- β-manganese monoboride, spins up-down-up-down: DFT-PBEsol maximum local spin moment 1.071 μ_B, energy relative to the solution from a ferromagnetic initial guess 147.2 meV per Mn atom, density of states within about 0.4 eV of the Fermi energy 1.063 states/eV per atom
- ordered Sn0.5Si0.125Ge0.375 (Pmm2, No. 25): DFT (LDA) calculated energy gap 0.0 eV
- K2AgMnBr6 (C2/m, No. 12), spins alternating (110) planes: DFT-r2SCAN maximum local spin moment 4.050 μ_B, energy difference ΔE with respect to the ferromagnetically initialised state 61.87 meV per Mn atom
- ε-iron monosilicide (P2_13, No. 198), at 12 GPa: PBE0 calculated energy gap 1.9 eV; vs measured: FeSi (B20, P213) at ambient pressure: band gap = 0.06 eV (approximate value)